r²SCAN run on O vacancy with added H near the interface of amorphous Al2O3 on β-Ga2O3(-201), 1.1 Å into the β-Ga2O3 from interface 1 (remark: one site in one model; the passivant doesn't stay bonded at the defect; its depth differs with its charge; not checked against measurements) finished: binding energy (positive if bound) relative to a free H atom (Fermi level at the VBM of β-Ga2O3) = 4.59 eV
r²SCAN run on hydrogen–oxygen-vacancy complex in the vicinity of the Si(001)–HfO2 interface, 0.3 Å into the amorphous HfO2 from interface 1, the upper (001) face of Si against HfO2 (remark: one site in one model; the passivant doesn't stay bonded at the defect; its depth differs with its charge; not checked against measurements) finished: hydrogen binding energy (positive when bound, relative to the free atom) for a charge-conserving reaction at q = +1 = 3.61 eV
r²SCAN run on oxygen-vacancy–hydrogen complex near the interface of an amorphous HfO2 film on amorphous InGaZn4O7, depth in a-InGaZn4O7 = 0.9 Å, relative to interface 2 (remark: one site in one model; a nearby site is lower; a lower state of another sort isn't counted; a lower structure may be missing; the passivant doesn't stay bonded at the defect; includes a wider rearrangement of the stack; not checked against measurements) finished: hydrogen binding energy (positive when bound, relative to the free atom) for a charge-conserving reaction at q = +2 = 5.05 eV, E_bind of H (isolated-atom reference, positive = stable against loss of the atom), EF at the amorphous InGaZn4O7 VBM = 5.05 eV
r²SCAN run on Si dangling bond (backed by two Si and one O) with added H near the interface of HfO2/SiO2 on Si(001) (model 2), depth 0.6 Å in the Si, lower (001) face against SiO2, interface 4 (remark: one site in one model; a lower structure may be missing; the same calculation in HSE06 missed its lab check) finished: hydrogen binding energy (positive when bound, relative to the free atom) for a charge-conserving reaction at q = 0 = 3.66 eV, binding energy Eb with respect to a free H atom (EF at the Si VBM, Eb > 0 if bound) = 3.66 eV, energy required to remove H as a free atom with EF at the center of the Si bandgap = 3.66 eV, binding energy Eb with respect to a free H atom (EF at the Si CBM, Eb > 0 if bound) = 3.66 eV
HSE run on an O vacancy with added H near the interface of amorphous SiO2 on amorphous InGaZnO4 (model 2), 0.4 Å into the amorphous SiO2 from interface 1 (remark: one site in one model; includes a wider rearrangement of the stack; the passivant doesn't stay bonded at the defect; an unsure charge correction; its depth differs with its charge; not checked against measurements) finished: E_bind of H (isolated-atom reference, positive = stable against loss of the atom), EF at the amorphous InGaZnO4 VBM = 6.16 eV, energy required to remove the H atom to a free atom, with the Fermi level at midgap of amorphous InGaZnO4 = 4.85 eV
HISS run on C dangling bond (backed by three Si, a C adatom over a second-layer C) with added H near the interface of SiO2 on the polar faces of 4H-SiC (model 2), 0.4 Å inside the amorphous SiO2 layer from interface 1, which it forms with the Si face ((0001)) of 4H-SiC (remark: one site in one model; a lower structure may be missing; the same calculation in HSE06 missed its lab check) finished: hydrogen binding energy (positive when bound, relative to the free atom) for a charge-conserving reaction at q = 0 = 4.71 eV, energy gain on capture of a neutral H atom from vacuum (Fermi level at the centre of the 4H-SiC gap, positive if exothermic) = 3.67 eV, H binding energy relative to the gas-phase atom (positive when bound, electron chemical potential at the 4H-SiC CBM) = 4.71 eV
HSE run on an O vacancy with added H near the interface of amorphous Al2O3 on bixbyite In2O3(001), 2.4 Å into the bixbyite In2O3 from interface 1 (remark: one site in one model; the passivant doesn't stay bonded at the defect; its depth differs with its charge; not checked against measurements) finished: energy released on capturing an isolated hydrogen atom from vacuum (EF − EV = 0 in bixbyite In2O3) = 5.05 eV, H binding energy Eb (free-atom reference, positive if bound, EF at bixbyite In2O3 midgap) = 3.75 eV
HSE run on an O dangling bond (backed by one Si) with added H near the interface of SiO2 on Si(001) (model 3), 5.4 Å into the amorphous SiO2 from interface 1 (remark: one site in one model; a lower structure may be missing; this method missed its lab check) finished: hydrogen binding energy (positive when bound, relative to the free atom) for a charge-conserving reaction at q = 0 = 5.42 eV, binding energy Eb with respect to a free H atom (EF at the Si VBM, Eb > 0 if bound) = 5.32 eV, energy required to remove H as a free atom with EF at the center of the Si bandgap = 4.76 eV, binding energy Eb with respect to a free H atom (EF at the Si CBM, Eb > 0 if bound) = 4.19 eV
r²SCAN run on oxygen-vacancy–hydrogen complex near the interface of an amorphous Al2O3 film on amorphous InGaZn4O7, depth in a-InGaZn4O7 = 0.2 Å, relative to interface 2 (remark: one site in one model; the passivant doesn't stay bonded at the defect; includes a wider rearrangement of the stack; not checked against measurements) finished: hydrogen binding energy (positive when bound, relative to the free atom) for a charge-conserving reaction at q = +1 = 3.18 eV
HSE run on N dangling bond (backed by three Ga) with added H near the interface of Al2SiO5 on GaN(0001), distance from interface 2 1.3 Å, within GaN, (000-1) N-face in contact with Al2SiO5 (remark: one site in one model; a lower structure may be missing; not checked against measurements) finished: hydrogen binding energy (positive when bound, relative to the free atom) for a charge-conserving reaction at q = 0 = 4.85 eV, binding energy relative to an isolated H atom (positive if bound) with the Fermi level at the valence band maximum of GaN = 4.85 eV, energy gain on capture of a neutral H atom from vacuum (Fermi level at the centre of the GaN gap, positive if exothermic) = 4.59 eV, energy released on binding a free H atom with the Fermi level at the bottom of the GaN conduction band = 2.99 eV
HISS run on an O vacancy with added H near the interface of amorphous Al2O3 on amorphous SiO2, 0.6 Å into the amorphous Al2O3 from interface 1 (remark: one site in one model; includes a wider rearrangement of the stack; not checked against measurements) finished: hydrogen binding energy (positive when bound, relative to the free atom) for a charge-conserving reaction at q = +1 = 5.23 eV, E_bind of H (isolated-atom reference, positive = stable against loss of the atom), EF at the amorphous Al2O3 CBM = 3.35 eV
HSE run on N_O + H near the interface of amorphous Al2O3 on amorphous InGaZnO4, depth in a-InGaZnO4 = 2.5 Å, relative to interface 1 (remark: one site in one model; includes a wider rearrangement of the stack; its depth differs with its charge; the passivant doesn't stay bonded at the defect; not checked against measurements) finished: hydrogen binding energy (positive when bound, relative to the free atom) for a charge-conserving reaction at q = +3 = 3.36 eV, E_bind of H (isolated-atom reference, positive = stable against loss of the atom), EF at the amorphous InGaZnO4 VBM = 5.52 eV, energy required to remove the H atom to a free atom, with the Fermi level at midgap of amorphous InGaZnO4 = 4.20 eV